When H2 adsorbed on a full inhibitor layer of diethyl sulfide (bound by Et2S → C2H5S* + C2H5*; 2.5 per nm²) on bare ruthenium(0001) (lateral cell area 1.57 nm², under 10 Pa of gas) is calculated with transition-state theory on rev-vdW-DF2//r²SCAN+rVV10 (remark: r2SCAN+rVV10 missed its lab check on layers' densities and losses; a bond of the adsorbed molecule is much longer than in the gas; the reference surface relaxed to a lower form), the lg θ_eq for molecular adsorption at 250 °C, with no reactions considered is -5.9.